Q: What does DFT-r2SCAN give for PbPt2O6 in P-31m?
A: The B0 is 113 GPa.